Computed values

We ran r²SCAN on NbRh on α-Ga2O3(11-20) and found that its interface energy is -1.67 J/m².

We ran r²SCAN on VH2 on GaN(10-10) and found that its interface energy is 2.41 J/m².

When ScIr on a 4H-SiC(000-1) substrate is calculated with r²SCAN, the interface energy is 1.71 J/m².

When titanium nitride on a gallium nitride (000-1) substrate is calculated with r²SCAN, the interface energy is 1.14 J/m².

When titanium monoselenide on a zinc telluride (001) substrate is calculated with r²SCAN, the interface energy is 0.48 J/m².

When MgAg on O-terminated diamond(110) is calculated with r²SCAN, the interface energy is -1.18 J/m².

We ran r²SCAN on Pd2Ge on SiGe(110) and found that its interface energy is 0.95 J/m².

When cobalt monosilicide on a zinc oxide (10-10) substrate is calculated with r²SCAN, the interface energy is 1.24 J/m².

When Mo3Ga on InP(001) is calculated with r²SCAN, the interface energy is 0.84 J/m².

When titanium diantimonide on a germanium(110) substrate is calculated with r²SCAN, the interface energy is 0.94 J/m².

We ran r²SCAN on diyttrium carbide on a 6H-SiC(0001) substrate and found that its interface energy is 1.13 J/m².

When Er3Si5 on O-terminated diamond(001) is calculated with r²SCAN, the interface energy is -3.54 J/m².